[r2SCAN meta-GGA] ScTaAu8 [P4/m]: density of states within about 0.2 eV of the Fermi energy = 0.300 states/eV per atom
[r2SCAN meta-GGA] Cu₂HgSnSTe₃ [Cm], under uniaxial strain of +3% in the [010] direction: density of states within about 0.2 eV of the Fermi energy = 0.038 states/eV per atom, energy relative to the unstrained structure = 4.361 meV/atom, longitudinal stress in uniaxial tension (+) or compression (−) = 1.689 GPa
[HSE06 hybrid DFT] Ag2Al [I4/mmm]: density of states within about 0.2 eV of the Fermi energy = 0.189 states/eV per atom, ⟨vF⟩ = 13.81 10⁵ m/s
[r2SCAN meta-GGA] CoAg₂CuIn₂ [P3m1]: density of states within about 0.2 eV of the Fermi energy = 0.285 states/eV per atom, spin polarisation of the electronic states near the Fermi level = -19.74 %, largest local magnetic moment (spin contribution) = 1.859 Bohr magnetons